Computed values

HSEsol gives orthorhombic Fe₄Eu₂AsP₃ (Amm2, orthorhombic) (with the lattice vectors of Eu₂Pd₄AsP₃) (remark: doubtful: the cells may be in different spin or electronic states, so their differences needn't come from the stated change) a density of states within about 0.2 eV of the Fermi energy of 0.231 states/eV per atom and a DOS spin polarization near E_F of 29.12 %.